chalcopyrite AlGaAs2 by DFT-r2SCAN → formation energy per atom -0.54 eV/atom
tetragonal Mn2ThSi2 (I4/mmm) by DFT-r2SCAN → maximum on-site magnetic moment 3.36 μ_B, magnetization 0.00 T, unsigned degree of spin polarisation at EF 0.00 %, lowest energy among non-FM spin configurations, referenced to FM -107 meV per magnetic atom [experiment: ordered moment = 1.75 μB (tetragonal, for Mn)]
orthorhombic VSnO4 (Cmmm) by DFT-r2SCAN → maximum on-site magnetic moment 0.82 μ_B, magnetization 0.18 T, lowest energy among non-FM spin configurations, referenced to FM 2 meV per magnetic atom
monoclinic AsIO5 (Cc) by DFT-HSE06 → computed energy band gap 3.95 eV